PBE0-D3(BJ)//ωB97X-D3(BJ) predicts that the gas-phase dissociative ionization e⁻ + Pd(acac) → Pd + acac⁺ (rearranged) + 2 e⁻ (acac: acetylacetonato) (remark: not checked against measurements) has a thermochemical threshold energy at 0 K of 10.99 eV.
rev-vdW-DF2//r²SCAN+rVV10 gives an inhibitor layer of benzoic acid (bound by PhCOOH + OH* → C7H5O2* + H2O) on amorphous SiO2 with 4.1 OH per nm² (1.45 nm² cell) (remark: r2SCAN+rVV10 missed its lab check on layers' densities and losses; one patch of a glass that a learned potential made; the slab has a lower form) a reaction energy per added molecule (from 0 to 0.7 per nm²) of -0.36 eV, a reaction energy per added molecule (from 0.7 to 1.4 per nm²) of -0.02 eV, a reaction energy per added molecule (from 1.4 to 2.1 per nm²) of 0.13 eV, a reaction energy per added molecule (from 2.1 to 2.8 per nm²) of 0.09 eV, a reaction energy per added molecule (from 2.8 to 3.4 per nm²) of 0.13 eV and a reaction energy per added molecule (from 3.4 to 4.1 per nm²) of 0.60 eV.
HSE06 on r²SCAN+rVV10 geometries predicts that the 180° domain wall on (100) in polar orthorhombic (Pca21) HfO2 (with the tetragonal pattern kept and the polar layers shifted by half a cell, at -1% biaxial strain across the polar axis) (remark: not checked against measurements) has a calculated band gap (of a single domain, on the supercell's k-mesh) of 6.12 eV, a calculated band gap (with the walls, on the supercell's k-mesh) of 6.06 eV, a valence band edge relative to a single domain's of 0.05 eV and a conduction band edge relative to a single domain's of -0.02 eV.
ωB97X-D3(BJ) predicts that the first-order saddle point on the gas-phase ligand-exchange pathway from Zn(CH<sub>3</sub>)<sub>2</sub> + SiH<sub>2</sub>Cl<sub>2</sub> to Zn(CH<sub>3</sub>)Cl + SiH<sub>2</sub>ClCH<sub>3</sub> (on the singlet potential energy surface) has a magnitude of the imaginary frequency of 206 cm-1, a Zn-Si distance (additional bond between the two reactants) of 2.67 Å, a Zn-Si Mayer bond order (additional bond between the two reactants) of 0.14, a Zn-Cl distance (additional bond between the two reactants) of 2.58 Å, a Zn-Cl Mayer bond order (additional bond between the two reactants) of 0.28 and a total Hirshfeld charge on the first reactant's atoms of 0.11 e.
DFT-r2SCAN predicts that Cu on Si's site in NiSi2 (Fm-3m) (remark: the real crystal may never be dilute in its defects) has a relaxation volume (192-site supercell) of -5.3 Å³, a distance from the defect atom to the nearest Ni atom of 2.46 Å and a Bader charge of the Cu defect atom of 0.08 e.
TASK on r²SCAN+rVV10 geometries predicts that a short-circuited W(110)/Hf<sub>0.5</sub>Zr<sub>0.5</sub>O<sub>2</sub>(001)/W(110) capacitor with a polar Pca2_1 film (8 cation planes thick, ordered alloy, bcc W strained to fit the film, abrupt single-domain model, polarization counted from cubic fluorite, with 1 O removed for each outermost cation at its top interface, polarized away from the top interface) (remark: the same calculation in HSE06 missed its lab check) has an electron barrier (interface that the polarization points away from) of 1.83 eV, an electron barrier (interface that the polarization points toward) of 2.30 eV, a hole barrier (interface that the polarization points away from) of 3.53 eV and a hole barrier (interface that the polarization points toward) of 3.06 eV.
PBEsol on r²SCAN geometries predicts that an extra Bi atom in amorphous TaN (relaxed from the largest voids, mean over sites) (remark: the same calculation in r2SCAN missed its lab check; a learned potential made the glass; other atoms move most in some hops; single hops understate the barrier to diffusion) has a barrier of the easiest single hop of 3.02 eV and a solution energy at the easiest hop's saddle (against bulk Bi) of 5.02 eV.
HSE06 + one-dimensional multiphonon theory gives interstitial fluorine in monoclinic zirconium oxide (P2<sub>1</sub>/c) (overall spin moment 1 μB when the defect charge is 0, 0 μB when it is -1, metastable arrangement when it is -1) (remark: the host also self-traps holes; from an extrapolated curve; near or past the s-wave limit, so it only shows fast capture; such values missed their lab check badly, and real capture can be far faster) a direct multiphonon capture cross-section at 300 K (hole capture at charge -1) of 1.3e-14 cm², a direct multiphonon capture cross-section at 150 K (hole capture at charge -1) of 2.6e-14 cm², a direct multiphonon capture cross-section at 450 K (hole capture at charge -1) of 8.3e-15 cm², a direct multiphonon capture coefficient at 300 K (hole capture at charge -1) of 8.2e-08 cm³/s and an activation energy of the capture cross-section near 300 K (hole capture at charge -1) of -0.03 eV.
ωB97M-V//ωB97X-D3(BJ) gives gaseous RhFCl (name: chlorofluororhodium) (remark: not checked against measurements) a vertical ionization energy of 10.81 eV, a vertical electron affinity of 2.75 eV, an adiabatic electron affinity of 2.94 eV and an anion vertical detachment energy of 3.14 eV.
LAK + Landauer transport predicts that B at the bcc Mo Σ5(001) twist boundary (interstitial dopant, areal concentration 1.01×10¹⁸ m⁻²) (remark: the same calculation in r2SCAN missed its lab check on pure metals' clean boundaries; may not be converged) has a specific resistance added to the clean boundary's of 0.030 fΩ m², a specific resistance of 1.22 fΩ m², a mean electron reflection probability of 59.4 % and a Landauer conductance per area of 0.4855 ×10¹⁵ S/m².
ωB97M-V/SMD//B3LYP-D4 predicts that the first intermediate in the aqueous cleavage of the Si-O bond of Si(OH)3-OSiF3 (a cluster model of SiO2) by water (helped by H3PO4) (3 further explicit waters, etchant at 1 mol/L, associative path; at this point: adduct) has a Si-O Wiberg bond order (bond to the leaving group) of 0.55, an intrinsic atomic orbital charge on the central Si of 1.90 e and an intrinsic atomic orbital charge on the leaving O of -1.03 e.
TASK on r²SCAN+rVV10 geometries predicts that a shorted capacitor of polar (Pca21) Hf0.5Zr0.5O2 (111) between Ru(0001) electrodes (6 cation planes thick, ordered alloy, hcp Ru strained to fit the film, abrupt single-domain model, polarization counted from cubic fluorite, with 1/2 O added and 1/2 H added for each outermost cation at its top interface, at the bottom electrode) (remark: the same calculation in r2SCAN+rVV10 missed its lab check; includes any change in the interface's bonding) has a change in the electron barrier on polarization switching (pointing away from the electrode minus toward it) of -0.09 eV.
r²SCAN+rVV10 predicts that the reaction CoCp2 → C10H9Co* + H* (by C-H scission; CoCp2 = bis(cyclopentadienyl)cobalt) on Cu2O(100) with 5.6 bridging OH per nm² (a model of copper's native oxide) (1.43 nm² cell) (remark: not checked against measurements) has a reaction energy (from the separated reactants to the adsorbed products, with the surface annealed) of -0.89 eV.
r²SCAN+rVV10 predicts that a C atom (bonded to 2 O and C) of intact adsorbed tBuCOOH on bare (0001)-oriented ruthenium surface (surface coverage 0.99 nm⁻²) has a shortest bond length C-O of 1.24 Å, a longest bond length C-O of 1.31 Å, a bond length C-C of 1.51 Å and a height above the adsorbate-free surface's top heavy atom of 3.1 Å.
r²SCAN ΔSCF gives C on N's site next to Ge on Si's site in β-Si3N4 (P63/m) (charge +1, on the N site with 3 Si at 1.73 Å, atom: Ge with 3 N at 1.82 to 1.83 Å and 1 C at 1.95 Å, part of the defect) (remark: such values missed their lab check) a core-level Ge 2p binding-energy shift (relative to Ge on Si's site at charge 0) of 0.28 eV, an initial-state part of the Ge 2p shift (relative to Ge on Si's site at charge 0) of 0.40 eV and a final-state (screening) part of the Ge 2p shift (relative to Ge on Si's site at charge 0) of -0.12 eV.
LAK on r²SCAN geometries gives an O atom (bonded to 1 In and 3 Zn; 2.69 Å from the defect) at an O vacancy holding two H (charge +2; as one H on metal and a hydroxyl; the missing O was bonded to 2 In, 1 Ga and 1 Zn; nearest metals Ga at 1.7 Å, Zn at 2.2 Å, In at 2.3 Å, In at 2.3 Å and In at 3.7 Å) in melt-quenched amorphous InGaZnO<sub>4</sub> (quench rate 270 K/ps) (remark: such values missed their lab check; a learned potential made the glass) a quadrupole coupling C_Q of ¹⁷O of 2.93 MHz.
CCSD(T)//ωB97X-D3(BJ) predicts that the gas-phase ion-pair formation e⁻ + SeCl(NEtMe) → Se(NEtMe)⁺ + Cl⁻ + e⁻ (remark: not checked against measurements) has a thermochemical threshold energy at 0 K of 6.50 eV.
r²SCAN + T-matrix and Boltzmann transport predicts that a hydrogen-for-nitrogen substitution in boron nitride (BN) (F-43m) ([defect] = 1×10²⁰ cm⁻³, q = +2, ignoring scattering from mobile carriers) (remark: this method missed its lab check on dopants that give free carriers) has a mean phonon-defect scattering rate from the mass change alone (3 THz) of 0.023 ns⁻¹, a mean phonon-defect scattering rate from the mass change alone (4 THz) of 0.071 ns⁻¹, a mean phonon-defect scattering rate from the mass change alone (6 THz) of 0.34 ns⁻¹, a mean phonon-defect scattering rate from the mass change alone (8 THz) of 1.0 ns⁻¹, a mean phonon-defect scattering rate from the mass change alone (12 THz) of 4.6 ns⁻¹ and a mean phonon-defect scattering rate from the mass change alone (16 THz) of 16 ns⁻¹.
r²SCAN-D4//ωB97X-D3(BJ) gives the gas-phase electron-impact dissociative ionization CHFBr + e⁻ → Br⁺ + CHF + 2e⁻ (remark: not checked against measurements) a thermochemical threshold energy at 0 K of 14.92 eV.
optB88-vdW//rev-vdW-DF2 predicts that N<sub>2</sub>* → 2 N* on F-precovered Ir(211) (11.0 F/nm²) (A = 1.09 nm²) (remark: the same calculation in rev-vdW-DF2 missed its lab check on clean surfaces' barriers; the barrier may be too high, as the path starts above the reactants' lowest state; the layer rearranges into a higher form than its reference, and a lower one may exist) has an energy of the transition state relative to the gas-phase reactant of 2.16 eV and an energy of the transition state less that on the clean surface, both relative to the gas of 1.48 eV.
PW6B95-D3(BJ)//ωB97X-D3(BJ) gives the gas-phase protolysis Ir(acac)(CO)2 + CH3OH → Ir(CH3O)(CO)2 + Hacac (Hacac: acetylacetone (enol), acac: acetylacetonate) (remark: the same calculation in ωB97M-V missed its lab check on activation energies; the saddle lies below the separated products) an activation enthalpy at 298 K (from separated reactants, singlet path) of 69.7 kJ/mol.
DFT-r2SCAN predicts that a Zn atom (bonded to 4 O at 1.91 to 2.07 Å) in In-Ga-Zn oxide (amorphous, 3:1:2 metal atomic ratio) (undefected host, quenched structure no. 2) (remark: such values missed their lab check; a learned potential made the glass) has a quadrupole coupling C_Q of ⁶⁷Zn of -26.7 MHz and a field-gradient asymmetry η of 0.62.
r²SCAN with a full core hole predicts that an O atom (neighbours Zn at 1.97 Å (which has 4 O), In at 2.12 Å (6 O), In at 2.16 Å (6 O), Zn at 2.22 Å (5 O)) in a-InZnO (In:Zn = 1:1) (undefected host, quenched structure no. 2, broadening width 1 eV, energies corrected to reproduce the experimental peak in ZnO) (remark: such values missed their lab check; a learned potential made the glass) has an onset of the O K-edge absorption (where the cross-section reaches 0.25 Mb) of 531.77 eV, a centroid of the O K-edge absorption (over 528 to 548 eV) of 538.23 eV, a peak energy of the O K-edge absorption (1st of 2 peaks) of 533.8 eV and a peak energy of the O K-edge absorption (2nd of 2 peaks) of 538.7 eV.
DFT (LDA) gives w-AlN with 16.7% In on the cation sublattice, ordered as complete columns parallel to c (Al<sub>40</sub>In<sub>8</sub>N<sub>48</sub> cell at its equilibrium lattice parameters) a static permittivity perpendicular to c (at fixed strain) of 8.71 and a static permittivity along c (at fixed strain) of 10.21.